- diamond cubic elemental silicon, interstitial niobium (Nb_i), net spin 3 μB at charge +2 and 2 μB at charge +1: r²SCAN (remark: from an extrapolated curve; such barriers missed their lab check, and real ones can be far lower) classical activation energy for electron capture at charge +2, from the CC diagram 1.60 eV
- β-gallium sesquioxide in C2/m, substitutional arsenic on the oxygen site (As_O), on the O site with 3 Ga neighbours at a mean 1.87 Å, net spin 0 μB at charge +1 and 1 μB at charge 0, in a metastable form at charge 0: DD-r2SCAN (remark: one charge is never the lowest (negative U); the host also self-traps holes; such barriers missed their lab check, and real ones can be far lower) hole capture barrier E_b (classical, CCD, initial charge state q = 0) 2.17 eV
- baddeleyite-type hafnium(IV) oxide, interstitial nitrogen (N_i), net spin 1 μB at charge -2 and 0 μB at charge -3: r²SCAN (remark: one charge is never the lowest (negative U); the same atoms are lower as another defect; the carrier changes its orbital on the way; the host also self-traps holes; from an extrapolated curve; such barriers missed their lab check, and real ones can be far lower) hole capture barrier E_b (classical, CCD, initial charge state q = -3) 0.11 eV
- 4H-SiC in P63mc, interstitial C, net spin 2 μB at charge 0 and 1 μB at charge -1, in a metastable form at charge 0: DD-r2SCAN (remark: such barriers missed their lab check, and real ones can be far lower) classical activation energy for electron capture at charge 0, from the CC diagram 0.00 eV, activation barrier for capture of an electron at charge 0, Marcus model 0.01 eV, Marcus hole-capture barrier, q = -1 0.71 eV
- α-quartz SiO2 in P3221, P on Si's site, net spin 1 μB at charge 0 and 0 μB at charge -1, in a metastable form at charge -1: HISS (remark: one charge is never the lowest (negative U); such barriers missed their lab check, and real ones can be far lower) classical activation energy for electron capture at charge 0, from the CC diagram 0.01 eV, activation barrier for capture of an electron at charge 0, Marcus model 0.01 eV, Marcus hole-capture barrier, q = -1 2.13 eV
- wurtzite GaN in P63mc, interstitial Ti, net spin 0 μB at charge +4 and 1 μB at charge +3: HISS (remark: an unsure charge correction; from an extrapolated curve; such barriers missed their lab check, and real ones can be far lower) classical activation energy for electron capture at charge +4, from the CC diagram 1.93 eV
- ordered Hf0.5Zr0.5O2 in Pc, oxygen vacancy (V_O), on the O site with 2 Hf + 2 Zr neighbours at a mean 2.19 Å, net spin 1 μB at charge +1 and 0 μB at charge 0, in a metastable form at charge +1: DD-r2SCAN (remark: such barriers missed their lab check, and real ones can be far lower) classical activation energy for electron capture at charge +1, from the CC diagram 0.37 eV, activation barrier for capture of an electron at charge +1, Marcus model 0.30 eV
- diamond-cubic germanium in Fd-3m, hydrogen-carbon pair (H_i–C_Ge), net spin 1 μB at charge 0 and 0 μB at charge -1, in a metastable form at charge 0: HSE06 (remark: it has rearranged away from the named sites; from an extrapolated curve; such barriers missed their lab check, and real ones can be far lower) classical activation energy for electron capture at charge 0, from the CC diagram 0.08 eV, activation barrier for capture of an electron at charge 0, Marcus model 0.13 eV, hole capture barrier E_b (classical, CCD, initial charge state q = -1) 0.03 eV, Marcus hole-capture barrier, q = -1 0.03 eV
- zinc-blende Si0.5Ge0.5, substitutional chromium on the silicon site (Cr_Si), an ordered alloy, net spin 2 μB at charge 0 and 3 μB at charge -1: HSE06 (remark: may be a broken-symmetry spin state; from an extrapolated curve; such barriers missed their lab check, and real ones can be far lower) classical activation energy for electron capture at charge 0, from the CC diagram 0.26 eV, hole capture barrier E_b (classical, CCD, initial charge state q = -1) 0.45 eV
- β-Si3N4 in P63/m, Mn on Si's site, net spin 4 μB at charge -1 and 5 μB at charge -2: HISS (remark: from an extrapolated curve; such barriers missed their lab check, and real ones can be far lower) hole capture barrier E_b (classical, CCD, initial charge state q = -2) 1.72 eV
- B4 zinc monoxide, zinc vacancy (V_Zn), net spin 1 μB at charge -1 and 0 μB at charge -2: HSE06 (remark: the carrier changes its orbital on the way; such barriers missed their lab check, and real ones can be far lower) classical activation energy for electron capture at charge -1, from the CC diagram 0.08 eV, activation barrier for capture of an electron at charge -1, Marcus model 0.20 eV, Marcus hole-capture barrier, q = -2 0.06 eV
- monoclinic ZrO2 in P21/c, Hg on Zr's site, net spin 1 μB at charge +1 and 0 μB at charge 0, in a metastable form at charge +1: HISS (remark: the host also self-traps holes; such barriers missed their lab check, and real ones can be far lower) hole capture barrier E_b (classical, CCD, initial charge state q = 0) 0.04 eV, Marcus hole-capture barrier, q = 0 0.02 eV
- α-aluminum(III) oxide, substitutional antimony on the aluminum site (Sb_Al), net spin 0 μB at charge +2 and 1 μB at charge +1: HSE06 (remark: one charge is never the lowest (negative U); from an extrapolated curve; such barriers missed their lab check, and real ones can be far lower) classical activation energy for electron capture at charge +2, from the CC diagram 0.50 eV
- zinc-blende GaAs in F-43m, Si on Ga's site next to a vacancy of As, net spin 1 μB at charge +1 and 0 μB at charge 0: HISS (remark: one charge is never the lowest (negative U); from an extrapolated curve; such barriers missed their lab check, and real ones can be far lower) classical activation energy for electron capture at charge +1, from the CC diagram 0.39 eV, hole capture barrier E_b (classical, CCD, initial charge state q = 0) 0.04 eV
- InGaZnO4 (indium gallium zinc oxide) in P2/m, substitutional sulfur on the oxygen site (S_O), with its cations ordered, on the O site with 3 In + 1 Zn neighbours at a mean 2.12 Å, net spin 0 μB at charge +4 and 1 μB at charge +3: DD-r2SCAN (remark: it has rearranged away from the named sites; one charge is never the lowest (negative U); an unsure charge correction; from an extrapolated curve; such barriers missed their lab check, and real ones can be far lower) classical activation energy for electron capture at charge +4, from the CC diagram 0.08 eV, activation barrier for capture of an electron at charge +4, Marcus model 0.10 eV, Marcus hole-capture barrier, q = +3 0.00 eV
- Si2N2O (disilicon dinitride oxide) in Cmc2_1, oxygen vacancy (V_O), net spin 1 μB at charge +1 and 0 μB at charge 0: DD-r2SCAN (remark: one charge is never the lowest (negative U); from an extrapolated curve; such barriers missed their lab check, and real ones can be far lower) classical activation energy for electron capture at charge +1, from the CC diagram 2.46 eV, hole capture barrier E_b (classical, CCD, initial charge state q = 0) 0.05 eV